* In3AsSb2 [P3m1], Mg substituting for In (next to 1 As and 3 Sb), 1 in 12: GGA-PBEsol near-Fermi-level density of states (DOS, window half-width ≈ 0.4 eV) 0.154 states/eV per atom